DFT results

GGA-PBEsol run on GeSiO₄ (C222₁, no. 20), substitutional Bi on the Ge site (Bi_{Ge}), substituted fraction x = 1/4 finished: energy of substitution = 3.44 eV
PBE+D3(BJ) run on corundum-type In₂O₃ (R3̄c, no. 167), substitutional Si on the In site (Si_{In}), substituted fraction x = 1/12 (remark: doubtful: it includes the strain energy of another functional's geometry) finished: energy of substitution = -1.37 eV